{"formula": "ordered Cs1.5Rb0.5H", "sg": "R-3m", "xc": "r2SCAN+rVV10", "calculated density [g/cc]": 2.69, "signed distance to the hull of all other phases (positive above) [meV/atom]": 64, "E_coh [eV per atom]": 1.44, "N(EF) [per eV per atom]": 0.41}
{"formula": "V8Ti4C7", "sg": "R3m", "case": "spin-paired calculation", "xc": "DFT (r2SCAN)", "volume per atom [Å³/atom]": 11.0}
{"formula": "ordered Ge0.125Si0.875", "sg": "P63mc", "xc": "the study of doping limits (r2SCAN, against HSE06's band edges)", "EF − EV at the p-type doping limit [eV]": -1.55, "upper limit of the Fermi level under n-type doping, measured down from the CBM [eV]": -1.22}
{"formula": "Ir2MgO6", "sg": "P42/mnm", "xc": "DFT (r2SCAN)", "calculated band-gap energy [eV]": 0.00}
{"formula": "Mo15TiFeS31", "sg": "P1", "xc": "DFT (r2SCAN)", "formation enthalpy [eV per atom]": -0.93}
{"formula": "IrOs3Y2(01-15) surface", "sg": "R-3m", "xc": "DFT (r2SCAN)", "electron work function [eV]": 4.01}
{"formula": "AlNaGeTe4", "sg": "I-4", "xc": "DFT (r2SCAN)", "r2SCAN-calculated ε_inf": 6.66}
{"formula": "GaBrCl2", "sg": "Fddd", "xc": "r2SCAN+rVV10", "calculated density [g/cc]": 3.82, "signed distance to the hull of all other phases (positive above) [meV/atom]": 20, "E_coh [eV per atom]": 2.95}